With HSE06, we obtain for orthorhombic Cd4MgHgZn2Te8 in #44 an alloy formation enthalpy from the Amm2 parent compounds Cd2HgZnTe4 and Cd2MgZnTe4 of 0.572 meV atom⁻¹.